Simulation summary

With DFT (PBEsol), we obtain for Se substituting for O (next to 1 Te) in gamma-TeO2 [P212121] (1 in 16) a substitution energy of 2.41 eV.

With r2SCAN meta-GGA, we obtain for the Nb6PdW (100) surface [No. 139] (6.9 Å film) a density of states N(E) averaged over approximately EF ± 0.2 eV of 1.227 states/eV per atom.